PBEsol ΔSCF on HSE06 geometries predicts that a Si atom (bonded to 1 F at 1.60 Å, 1 O at 1.63 Å and 2 Si at 2.33 Å; bonded to the added F; 0.6 Å into the Si from the Si/SiO2 interface at the channel's upper face) at a Si dangling bond (backed by two Si and one O) with added F (charge 0; 0.1 Å into the amorphous SiO2 from the Si/SiO2 interface at the channel's upper face) in a stack of model 2 of the HfO2/SiO2/Si(001) stack (remark: atoms' shifts narrowly missed their lab check; one small model of the interface; the frozen core made Si's shifts 12% too large in test molecules) has a Si 2p core-level shift relative to the mean binding energy inside defect-free Si of 1.78 eV, an initial-state (IS) core-level shift ΔE_IS of Si 2p, with the mean binding energy inside the defect-free silicon taken as zero of 1.05 eV and a ΔBE(Si 2p), final-state term, w.r.t. mean line inside defect-free Si of 0.73 eV.